First-principles data

MnFe3PdNi3 (space group P4mm, tetragonal), uniaxially strained by +1% along [110] | DFT-PBE (remark: doubtful) | density of states within about 0.2 eV of the Fermi energy 0.769 states/eV per atom | spin polarization near the Fermi level -53.57 % | maximum spin magnetic moment on a single atom 3.489 μ_B | strain-induced change in total energy 0.471 meV atom⁻¹
WMoCSi (space group Pmm2, orthorhombic), +0.5% (100) biaxial strain | DFT (LDA) | density of states within about 0.2 eV of the Fermi energy 0.471 states/eV per atom | avg. Fermi velocity v_F 3.980 10⁵ m/s | strain-induced change in total energy 0.444 meV atom⁻¹ | avg. in-plane stress (+ = tension) 1.521 GPa
CoNi2Pd (space group Cmmm, orthorhombic) | DFT-PBE | density of states within about 0.2 eV of the Fermi energy 1.436 states/eV per atom | avg. Fermi velocity v_F 2.308 10⁵ m/s | spin polarization near the Fermi level -78.07 % | maximum spin magnetic moment on a single atom 1.862 μ_B | polarization-averaged intraband plasma energy 5.896 eV | orientation-averaged ρλ product 6.123 10⁻¹⁶ Ω m²
PtNi2RuAl2 (space group P4mm, tetragonal) | DFT-PBE | density of states within about 0.2 eV of the Fermi energy 0.909 states/eV per atom | polarization-averaged intraband plasma energy 4.001 eV | Drude ħω_p (ab-plane component) 4.135 eV | intraband plasma frequency ω_p (E ∥ c) 3.720 eV | orientation-averaged ρλ product 11.00 10⁻¹⁶ Ω m² | in-plane ρλ product 9.872 10⁻¹⁶ Ω m²
Cu2SbBi (space group P-6m2) | DFT-PBE | density of states within about 0.2 eV of the Fermi energy 0.422 states/eV per atom | avg. Fermi velocity v_F 8.009 10⁵ m/s
Li2CuAlAs2 (space group R3m), at 10 GPa | DFT (LDA) | density of states within about 0.2 eV of the Fermi energy 0.077 states/eV per atom
WVO4 (space group I-4m2, tetragonal) | DFT-PBE | density of states within about 0.2 eV of the Fermi energy 0.503 states/eV per atom | spin polarization near the Fermi level 75.81 % | maximum spin magnetic moment on a single atom 2.013 μ_B
ZrPt2NiGe4 (space group Pm), +2% uniaxial strain along [010], other dimensions held | DFT-PBEsol | density of states within about 0.2 eV of the Fermi energy 0.514 states/eV per atom | strain-induced change in total energy 3.417 meV atom⁻¹ | σ_uniaxial (tensile > 0) 3.408 GPa
TiP-type HfP (space group P63/mmc) | TPSS (remark: doubtful: the average over energy may be far from the value at the Fermi level itself, and can even change the other way) | density of states within about 0.2 eV of the Fermi energy 0.244 states/eV per atom
NbTiS4 (space group P-6m2, hexagonal) | vdW-DF | density of states within about 0.2 eV of the Fermi energy 0.529 states/eV per atom
Nb2SSe2Te (space group P3m1, trigonal), +0.5% (0001) biaxial strain | optB88-vdW | density of states within about 0.2 eV of the Fermi energy 1.030 states/eV per atom | strain-induced change in total energy 0.646 meV atom⁻¹ | avg. in-plane stress (+ = tension) 0.823 GPa
TiVI6 (space group P-31m, trigonal), uniaxially strained by -0.5% along [0001] | LDA (VWN) | density of states within about 0.2 eV of the Fermi energy 0.763 states/eV per atom | spin polarization near the Fermi level 66.74 % | maximum spin magnetic moment on a single atom 2.034 μ_B